DFT results

At the r2SCAN+rVV10 level, a surface Ni atom (bonded to 4 Si, and to Cl of the adsorbate; 0.1 Å above the adsorbate-free surface's top heavy atom) beside reacted PCl3 (split into Cl2P (on Ni and Si) and Cl (on Si)) on clean NiSi(010) (Pnma setting, b the shortest axis) (coverage 0.89 per nm²) (remark: the thin slab distorts; the surface is metastable, as it has a lower form; other products may be lower) shows a min. Ni-Si bond distance of 2.23 Å, a Ni-Si bond length (max) of 2.37 Å and a nickel–chlorine bond distance to the adsorbate of 2.50 Å.